Calculated properties

1. clean surface of Al2O3 in the amorphous phase, surface Al atom (bonded to 5 O; 2.4 Å below the adsorbate-free surface's top heavy atom) beside intact adsorbed ZnEt2, adsorption density 0.90 nm⁻²: HSE06 ΔSCF on r2SCAN+rVV10 geometries (remark: its lab check passed, but had no case like this; one small patch, and a learned potential made the glass; its calibration, in a metal, may not carry over; at best metastable, as a reacted form is lower; a bond of the surface opens) binding energy Eb of the aluminum 2p3/2 level with respect to the vacuum level of the surface without adsorbates (calibrated to one measured line) 80.49 eV
2. AlN(0001), with three F for every four top Al atoms, surface Al atom (bonded to 3 N and F; 1.8 Å below the adsorbate-free surface's top heavy atom) beside intact adsorbed pyridine, coverage 1.00 per nm²: HSE06 ΔSCF on r2SCAN+rVV10 geometries (remark: its lab check passed, but had no case like this; the slab has an unscreened polarization field; the slab's own field lowers the top's lines by roughly 0.55 eV against the substrate's; its calibration, in a metal, may not carry over; a bond of the surface opens) binding energy Eb of the aluminum 2p3/2 level with respect to the vacuum level of the surface without adsorbates (calibrated to one measured line) 80.86 eV